Ir4Be3Si (space group I4/mmm) / r2SCAN / volume: 11.3 Å³ per atom
vertical MoTeS/MoS<sub>2</sub> heterostructure of monolayers / r2SCAN+rVV10 / binding energy: 17.7 meV/Å² / spacing: 3.36 Å / interface dipole: 0.0305 eV
vertical PtSeTe/WS<sub>2</sub> heterostructure of monolayers / r2SCAN+rVV10 with HSE06 band edges (remark: this method failed a lab check: barrier for holes) / hole barrier from the lower sheet into the upper: -0.954 eV
vertical ZrNCl/Sb<sub>2</sub>Te<sub>3</sub> heterostructure of monolayers / r2SCAN+rVV10 / binding energy: 12.6 meV/Å² / spacing: 3.55 Å / interface dipole: -0.0516 eV
HfMo<sub>2</sub>(100) [Fd-3m]/SrO(100) [Fm-3m] interface / r2SCAN+rVV10 / shortest distance across: 2.07 Å / interface dipole: 3.17 eV
Fm-3m NaI(100) on I4/mmm SrO2(001) / r2SCAN+rVV10 / work of separation: 0.282 J/m² / shortest distance across: 2.52 Å / interface dipole: 0.335 eV
P63mc AlN(11-20) on R-3c NaNO3(10-11), fit 2 / r2SCAN+rVV10 / work of separation: 0.754 J/m² / shortest distance across: 1.91 Å / interface dipole: 1.08 eV
AgGaS<sub>2</sub>(103) [I-42d]/AgGaSe<sub>2</sub>(103) [I-42d] interface / r2SCAN+rVV10 / work of separation: 1.33 J/m² / shortest distance across: 2.29 Å / interface dipole: -0.369 eV